Calculated properties

Compound  Space group  Case  Functional  Remark  Atomic volume [A^3/atom]
KLaTi2O6  Amm2, no. 38  -  GGA-PBEsol  -  11.8
ordered In0.4Al0.6As  R3m, no. 160  under biaxial strain of +2% in the (0001) plane  PET-OMAD-S+D3(BJ) (machine-learned potential)  -  24.9
In2GaScP4  P3m1, no. 156  -  MACE-MPA-0+D3(BJ) (machine-learned potential)  -  24.4
SnReSe4  P-3m1  -  rev-vdW-DF2  -  23.2
ordered Sn0.2Si0.8C  R3m, no. 160  -2.4% [1-100] uniaxial strain  GGA-PBEsol  -  11.2
NiCuIn  P3m1  -  GGA-PBE  -  14.7
ZrPtSb2Cl2  P2/m, no. 10  -  r2SCAN meta-GGA  -  25.8
ordered MoS0.5Se1.5  P-6m2, no. 187  under biaxial strain of +1.5% in the (0001) plane  GFN1-xTB (tight binding)  doubtful: it relaxed to a cell whose proportions differ from the given one's by over 8%  20.1
Na3VSb2Cl2  Fmm2, no. 42  -  GGA-PBE  -  27.1
Bi2GaInS6  P-6m2, no. 187  -  SevenNet-0 (machine-learned potential)  -  25.2
Sr2FeI6  Fm-3m, no. 225  -  SevenNet-l3i5 (machine-learned potential)  -  35.2
ordered VSe0.5S0.5  C2/m, no. 12  -0.75% [010] uniaxial strain  PET-MAD-S 1.6 (machine-learned potential)  -  14.5